r2SCAN+D3(BJ) gives SnPt2S3Se3 [#156] an electron effective mass of 0.50 mₑ.
DFT (r2SCAN) predicts that orthorhombic tridymite (SiO2) [#20] (under +1.8% shear between [001] and [100]) has an energy relative to the unstrained structure of 0.590 meV atom⁻¹ and a shear stress τ of 0.493 GPa.
DFT (r2SCAN) predicts that beta-O [R-3m] has a maximum site-projected spin moment of 0.654 μ_B.
DFT (r2SCAN) gives TaAg8 [I4/mmm] (at 4 GPa) a relative change in volume ΔV/V0 of -3.225 %.
PBEsol+DMFT gives ZrCo3Al2 [#123] a largest persistent d-electron local moment in the paramagnet of 0.184 μ_B, a maximum short-time (τ = 0) d-shell moment of 1.399 μ_B and an effective mass enhancement of 1.365.
rev-vdW-DF2 predicts that PbCd3Se2S2 [#1] (P1 configuration, 50% heteroatomic pairs) (remark: doubtful: it includes the strain energy of another functional's geometry) has an energy measured from that of the Cm ordering with an unlike-pair fraction of 64% of 9.428 meV atom⁻¹.
SevenNet-0 (machine-learned potential) gives Pb5SSe4 [#71] a K0 of 43 GPa.
DFT (r2SCAN) gives LuCo2Ni [#123] (remark: doubtful: it relaxed to a cell whose proportions differ from the given one's by over 8%) a calculated VBM–CBM gap of 0.0 eV.